Calculated properties

compound & theory & remark & work of separation (W_sep) [J/m2] \\
\hline
the Σ33 (118)[1-10] symmetric tilt grain boundary in fcc Cu & RPBE & not checked against measurements; a lower structure may exist; may depend on the cell's size & 2.19 \\